Calculated properties

We ran r²SCAN on the (11-20) surface of AuCu5Sn6 (P-31m) (7.2 Å film) and found that its work function is 4.3 eV.
We ran mBEEF on the (001) surface of RuGa2 (Fddd) (13.0 Å film) (remark: doubtful: it includes the strain energy of another functional's geometry) and found that its γ_surf is 1.8 J m-2.